Task: estimate the DFT-LDA result for Cu2CdSiSe2Te2 (C2).
Answer: calculated direct band gap 0.196 eV